Computed values

Ge dangling bond with two Ge and one Si back-bond near the SiO2/Si0.25Ge0.75(001) interface, the Si0.25Ge0.75 relaxed, 0.5 Å into the Si0.25Ge0.75 from interface 2, total charge 0, reaction: Ge• + H2O → Ge-OH + H by r2SCAN+rVV10 (remark: one path at one site in one model; the released atom ends up bonded, not free; an end point may not be fully relaxed; the path dips below its end; not checked against measurements) → EFS − EIS 1.55 eV
near-interface Ge dangling bond backed by three Ge, HfO2 on Ge(001), 0.7 Å into the Ge from interface 2, the lower (001) face of Ge against HfO2, total charge 0, reaction: Ge-H + HF → Ge-F + H2 by RPBE (remark: one path at one site in one model; an end point may not be fully relaxed; the path dips below its start; not checked against measurements) → EFS − EIS 0.25 eV
Si dangling bond back-bonded to one Ge, one O and one Si near the interface of HfO2/SiO2 on Si0.5Ge0.5(001) pseudomorphically strained to Si, 0.7 Å into the Si0.5Ge0.5 from interface 1, the upper (001) face of Si0.5Ge0.5 against SiO2, total charge 0, reaction: among the atoms of Si• + H2S, a step that breaks Ge-Si, Hf-S and S-H and forms Si-H and Si-S by LC-ωPBE (remark: one path at one site in one model; not checked against measurements) → EFS − EIS 0.36 eV
As dangling bond (back-bonds to one As, one Ga and one In) near Al2O3 on In0.5Ga0.5As(001) with an As-terminated surface, 1.4 Å into the In0.5Ga0.5As from interface 2, the lower As-terminated (001) face of In0.5Ga0.5As against Al2O3, total charge 0, reaction: among the atoms of As-H + HCl, a step that breaks As-H, As-H and Ga-As and forms As-As and H-H by DFT (r2SCAN) (remark: one path at one site in one model; not checked against measurements) → EFS − EIS 0.99 eV